| Compound | Symmetry | Case | Functional | Result |
|---|---|---|---|---|
| HFeSe2 | Cmcm | - | AM05 | density of states within about 0.2 eV of the Fermi energy 0.728 states/eV per atom; spin polarisation of the electronic states near the Fermi level -22.90 %; largest local magnetic moment (spin contribution) 0.583 μ_B |
| hexagonal WC | P-6m2 | +1.2% shear, axes [1-100] and [11-20] | WC+SOC | density of states within about 0.2 eV of the Fermi energy 0.156 states/eV per atom; ⟨vF⟩ 4.827 10⁵ m/s |